Calculations on Hf replacing Ti (HfTi) in cubic Ti-Rh-Cu-Sn compound TiRhCuSn (F4̄3m, No. 216) (sublattice concentration 1/8) with revPBE0 yield a calculated widest band gap in the vicinity of the Fermi level of 0.875 eV and a calculated gap between the highest occupied and lowest unoccupied levels of 0.875 eV.
Calculations on tetragonal Zr-Pt-In compound ZrPtIn₅ (P4/mmm, No. 123) with DFT (LDA) yield a DOS within ~0.4 eV of E_F of 0.482 states/eV per atom.
Calculations on Na replacing Sr (NaSr) in orthorhombic Li-Sr-Bi compound LiSrBi (Pnma, No. 62) (sublattice concentration 1/8) with DFT-HSE06 (remark: doubtful: it includes the strain energy of another functional's geometry) yield a ΔE_sub of 1.74 eV.
Calculations on Cd replacing Cu (CdCu) in cubic Rb₂NaCuF₆ (rubidium sodium copper fluoride) (Fm3̄m, No. 225) (sublattice concentration 1/4) with DFT-r2SCAN yield a lattice constant a of 8.451 Å, an average distance from the dopant site to its 6 nearest neighbors of 2.114 Å and a relative change in volume per atom of 3.853 %.
Calculations on orthorhombic Cd₃SeTe₄Zn₂ (Imm2, No. 44) with DFT-HSE06 yield a cell volume per atom of 31.4 Å3/atom.
With DFT-PBEsol, we obtain for monoclinic AgSSeY (P2₁, No. 4) a CBM effective mass of 0.39 m_0.
Calculations on LaIrPdGa2 (P4/nmm) with MS0 yield a DOS within ~0.2 eV of E_F of 0.793 states/eV per atom.
With PET-OMat-S (machine-learned potential), we obtain for a neutral Sn vacancy defect (Va_Sn) in tetragonal V-Fe-Ni-Sn compound V₂FeNiSn₂ (I4̄2d, No. 122) (relative to the pure elements, supercell of 24 atoms) an energy of formation of 3.79 eV.
Calculations on Sc2Zn (I4/mmm) with TM (remark: doubtful: it includes the strain energy of another functional's geometry) yield an E_f of -0.21 eV/atom.
With r2SCAN+SOC, we obtain for S replacing As (SAs) (next to 2 Cu and 2 Ge) in monoclinic As₃CuGe₂ (Cm, No. 8) (sublattice concentration 1/15) a DOS within ~0.4 eV of E_F of 0.172 states/eV per atom.
With PET-MAD-S 1.6 (machine-learned potential), we obtain for the (110) surface of Pd4AuSn (C2/m) (7.1 Å film) a surface energy γ of 1.53 J m-2.
Calculations on the (100) facet of tetragonal Ca-Au-Ag compound Ca₆AuAg (I4/mmm, No. 139) (10.4 Å thick film) with DFT-HSE06 yield a DOS within ~0.2 eV of E_F of 0.732 states/eV per atom.
Calculations on the (110) facet of tetragonal Ta-V-W compound TaV₂W₃ (P4/mmm, No. 123) (8.8 Å thick film) with DFT-HSE06 yield a DOS within ~0.2 eV of E_F of 0.674 states/eV per atom.
With DFT-r2SCAN, we obtain for the (010) facet of monoclinic Pt-Pd compound PtPd₅ (C2/m, No. 12) (4.1 Å thick film) a surface energy γ of 1.82 J m-2.
Calculations on rhombohedral Mg-Zr-Rh compound MgZr₃Rh₄ (R3̄m, No. 166) with r2SCAN+D3(BJ)-ATM yield a cell volume per atom of 17.0 Å3/atom.
Calculations on monoclinic Li₂TiO₃ (lithium titanium oxide) (C2/c, No. 15) with rigid-ion Morse (force field) yield a cell volume per atom of 8.9 Å3/atom.